| formula | symmetry | theory | result |
|---|---|---|---|
| AlZn3Ba2 | Fmmm | r2SCAN | interband ε_2 at 0.5 eV 64; interband ε_2 at 0.75 eV 35; interband ε_2 at 1 eV 31; interband ε_2 at 1.25 eV 27; interband ε_2 at 1.5 eV 17; interband ε_2 at 2 eV 7.1 |
| Al4CoLa2Ge2 | I4/mmm | r2SCAN | interband ε_2 at 3 eV 19; interband ε_2 at 5 eV 10 |
| AuTi4C2 | Cmcm | r2SCAN | interband ε_2 at 0.5 eV 54; interband ε_2 at 0.75 eV 45; interband ε_2 at 1 eV 36; interband ε_2 at 1.25 eV 24; interband ε_2 at 1.5 eV 17; interband ε_2 at 2 eV 15 |
| Cu9Mg2La | P63/mmc | r2SCAN | interband ε_2 at 0.5 eV 162; interband ε_2 at 0.75 eV 85; interband ε_2 at 1 eV 48; interband ε_2 at 1.25 eV 29; interband ε_2 at 1.5 eV 17; interband ε_2 at 2 eV 9.7 |
| GdOs2 | P63/mmc | r2SCAN | interband ε_2 at 3 eV 19; interband ε_2 at 5 eV 10 |
| Ga2Ir2Sr | P4/nmm | r2SCAN | interband ε_2 at 3 eV 12; interband ε_2 at 5 eV 5.2 |
| Mn3CrTa4 | P4/mmm | r2SCAN | interband ε_2 at 0.5 eV 14; interband ε_2 at 0.75 eV 18; interband ε_2 at 1 eV 23; interband ε_2 at 1.25 eV 22; interband ε_2 at 1.5 eV 25; interband ε_2 at 2 eV 30 |
| MgPdIn5 | P4/mmm | r2SCAN | interband ε_2 at 3 eV 7.4; interband ε_2 at 5 eV 2.8 |
| Al4V2Nb | I4/mmm | r2SCAN | interband ε_2 at 0.5 eV 13; interband ε_2 at 0.75 eV 21; interband ε_2 at 1 eV 27; interband ε_2 at 1.25 eV 25; interband ε_2 at 1.5 eV 21; interband ε_2 at 2 eV 22 |
| La6SrTe8 | Fm-3m | r²SCAN+rVV10 | interband ε_2 at 0.5 eV 1.1; interband ε_2 at 0.75 eV 1.6; interband ε_2 at 1 eV 4.5; interband ε_2 at 1.25 eV 1.9; interband ε_2 at 1.5 eV 1.9; interband ε_2 at 2 eV 2.2 |
| YZrNi2 | Amm2 | r2SCAN | interband ε_2 at 3 eV 14; interband ε_2 at 5 eV 8.2 |
| InPtTm | P-62m | r2SCAN | interband ε_2 at 3 eV 12; interband ε_2 at 5 eV 8.4 |
| In4Rh2Ru | I4/mmm | r2SCAN | interband ε_2 at 0.5 eV 37; interband ε_2 at 0.75 eV 36; interband ε_2 at 1 eV 35; interband ε_2 at 1.25 eV 24; interband ε_2 at 1.5 eV 20; interband ε_2 at 2 eV 19 |
| GaPt6Y2B | R-3m | r2SCAN | interband ε_2 at 3 eV 11; interband ε_2 at 5 eV 6.6 |
| AuBiAs | P3m1 | r2SCAN | interband ε_2 at 0.5 eV 63; interband ε_2 at 0.75 eV 71; interband ε_2 at 1 eV 97; interband ε_2 at 1.25 eV 81; interband ε_2 at 1.5 eV 50; interband ε_2 at 2 eV 20 |
| In2Pt2PdZr3Mg | Amm2 | r2SCAN | interband ε_2 at 0.5 eV 30; interband ε_2 at 0.75 eV 27; interband ε_2 at 1 eV 26; interband ε_2 at 1.25 eV 27; interband ε_2 at 1.5 eV 30; interband ε_2 at 2 eV 27 |